DFT results

Calculations on AlCo₂In₂ [Cmce] with PBE yield a ΔHf of -0.06 eV per atom.